transition-state theory on HSE06-D3(BJ)//r2SCAN+rVV10 run on hydroxylated m-ZrO2(-111) (4.5 bridging OH nm⁻²), reaction O-H* + Zr(MeCp)2Me(OMe) → O-Zr(MeCp)2Me* + MeOH (first ligand exchange), A_cell = 1.33 nm² (remark: r2SCAN+rVV10 missed its lab check on barriers; a higher saddle may lie on the way; the products lie above the transition state) finished: log10 surface reaction rate constant (s⁻¹, from the adsorbed state, 100 °C) = 5.5, log10 surface reaction rate constant (s⁻¹, from the adsorbed state, 200 °C) = 7.1, log10 surface reaction rate constant (s⁻¹, from the adsorbed state, 300 °C) = 8.2, log10 surface reaction rate constant (s⁻¹, from the adsorbed state, 400 °C) = 9.0
LAK on r2SCAN geometries run on MgZnO2 (Pmc21) with Sb on 6.25% of the Mg sites (1.3×10²¹ cm⁻³), ordered alloy, periodic array of neutral dopants, at the undoped r2SCAN lattice, site symmetry m, no spin-orbit coupling (remark: the same calculation in HSE06 missed its lab check; another form is close in energy, and other methods may prefer it) finished: calculated doping-induced band gap change between the host-like band edges = 0.334 eV
r²SCAN run on Ga2O3 with an amorphous structure, O atom (bonded to 3 Ga; 2.68 Å from the defect) at interstitial H (charge -1; as a hydroxyl; nearest metals Ga at 2.4 Å, Ga at 2.4 Å, Ga at 2.6 Å, Ga at 2.6 Å and Ga at 2.6 Å) (remark: such values missed their lab check; a learned potential made the glass; metals trap two of the electrons; includes a lasting rearrangement of the glass) finished: NQCC C_Q for ¹⁷O = 5.07 MHz, asymmetry parameter η of the electric field gradient tensor = 0.70
r2SCAN+rVV10 run on Al-substituted ZrO2 in the tetragonal P42/nmc structure (12.5% of cation sites, filled layer by layer in adjacent planes normal to the polar phase's c axis) with charge-balancing vacancies on 3.12% of the O sublattice, Zr28Al4O62 cell at its equilibrium lattice parameters (remark: not checked against measurements; the cell is held, and may deform if free) finished: tr(ε_∞)/3 = 4.82
LC-ωPBE-D3(BJ)/SMD//B3LYP-D4 run on HF2⁻ attack on cluster-modeled low-k organosilicate (Si(CH3)(OH)2-OSiH3) in water with Si-O bond rupture, associative pathway, 4 additional explicit waters, etchant concentration 1 mol/L (remark: this method missed its lab check) finished: Gibbs free energy of the reactant complex relative to the separated reactants at 25 °C = 12.9 kJ/mol, G(TS1) − G(separated reactants) for Si–F formation at 25 °C = 55.2 kJ/mol, Gibbs free energy of the intermediate (adduct) relative to the separated reactants at 25 °C = 53.6 kJ/mol, G(TS2) − G(separated reactants) for Si–O bond breaking with H transfer at 25 °C = 60.1 kJ/mol, relative free energy of the product complex (PC) at 25 °C, with the sum of the isolated reactants set to zero = 23.8 kJ/mol
r2SCAN+rVV10 run on O2 adsorbed on an α-cristobalite SiO2(101) slab carrying 4.9 NH2 per nm², molecular adsorption, coverage 0.61 nm⁻² (remark: not checked against measurements; the surface is metastable, as it has a lower form) finished: adsorbate binding energy E_b (more negative = stronger binding) = -0.17 eV
r2SCAN+rVV10 run on Si0.5Ge0.5(100) surface whose Si–Ge dimers bear OH on the Si end and H on the Ge end, on alternate sides of the row, etch step (*GeH)(*Si)2Si(OH) + HF(g) → (*Si)2SiF(OH) + *GeH2 (HF breaking the Si-Ge dimer bond), initial-state d(Si–O) = 1.66 Å, d(Si–Si) = 2.35, 2.37 Å, d(Si–Ge) = 2.47 Å, 1.22 nm² surface cell (remark: one random arrangement of the alloy) finished: length of the newly formed Si-F bond in the product = 1.61 Å, length of the newly formed Ge-H bond in the product = 1.52 Å
PBEsol run on β-Si3N4(0001) with 6.0 NH2/nm² and 6.0 NH/nm², band of the antisymmetric Si-N stretch of NH2 bonded to two Si (one mode per cell) at the reacting site before the step N-MoF5* + N2H4 → N-MoF4(NHNH2)* + HF (earlier: MoF6 binds at N-H and loses F as HF; one surface proton had also moved), 1.5 nm² per periodic cell (remark: not checked against measurements; less sure, as it couples to atoms that were held) finished: I_IR per cell (E ⊥ surface) = 1.7 km/mol
ωB97M-V//r2SCAN+rVV10 run on N2 over fluorinated rutile SnO2(110) bearing F at 4.7 nm⁻² in terminal and 4.7 nm⁻² in bridging sites, molecular adsorption, coverage 0.78 nm⁻² (remark: not checked against measurements; depends on the slab's thickness) finished: adsorbate binding energy E_b (more negative = stronger binding) = -0.17 eV
HISS run on 3C-silicon carbide (F-43m, No. 216), Cu_Si, net magnetization 2 μB (q = -1), 1 μB (q = -2) (remark: the spin is unsure; such values missed their lab check) finished: ΔE_rel at q = -1, initial geometry q = -2 = 0.30 eV, Huang–Rhys S of the final charge state -1 after a vertical transition at the geometry of charge state -2 = 4.7, effective phonon energy at charge -1, -1/-2 configuration coordinate = 55 meV, ΔE_rel at q = -2, initial geometry q = -1 = 0.30 eV, Huang–Rhys S of the final charge state -2 after a vertical transition at the geometry of charge state -1 = 4.6, effective phonon energy at charge -2, -1/-2 configuration coordinate = 56 meV
scalar-relativistic CCSD(T) run on single gas-phase pair of neutral Os and Tl atoms, lowest-energy electronic solution found, vs. two non-interacting atoms (remark: not checked against measurements; lacks spin-orbit coupling, which matters here) finished: interaction energy at a separation of 1.2 Å = 147.4 eV, interaction energy at a separation of 1.3 Å = 96.78 eV, interaction energy at a separation of 1.4 Å = 63.73 eV, interaction energy at a separation of 1.5 Å = 41.97 eV, interaction energy at a separation of 2 Å = 3.256 eV, interaction energy at a separation of 2.4 Å = -1.476 eV
rev-vdW-DF2 run on Zn adatom on bare TaC(100) (remark: the same calculation in r2SCAN+rVV10 missed its lab check on barriers) finished: activation energy for adatom hopping along the easiest direction = 0.032 eV